Crystal & Space group & Theory & Electronic permittivity by r2SCAN \\
\hline
HfO$_{3}$Pb & R3m & r²SCAN & 5.31 \\
Br$_{2}$Na$_{5}$PS$_{4}$ & Amm2 & r²SCAN & 3.17 \\
BiCs$_{2}$GaH$_{2}$ & Imm2 & r²SCAN & 6.36 \\
CsNO$_{2}$ & Amm2 & r²SCAN & 2.47 \\